Q: What does HSE06+D3 give for S in #14 (-3.6% uniaxial strain along [001])?
A: The maximum distance from S to its first-shell neighbors is 2.053 Å and the average strain perpendicular to the loading direction is 0.704 %.

Q: What does SevenNet-0 (machine-learned potential) give for Fe₂CoPdNi₄ in #123?
A: The bulk elastic modulus is 170 GPa.

Q: What does PET-MAD-S 1.6 (machine-learned potential) give for Ba₅LiZn₄ in #123?
A: The C44 is 14.64 GPa, the ν (Hill average) is 0.247, the longitudinal wave speed cL in a polycrystal is 2.799 km/s, the speed of sound (shear waves, polycrystal) is 1.622 km/s and the elastic Debye temperature θD is 163.6 K.

Task: estimate the MACE-MPA-0 (machine-learned potential) result for SnHg₂STe₂ in #12.
Answer: ΔEf -0.1 eV/atom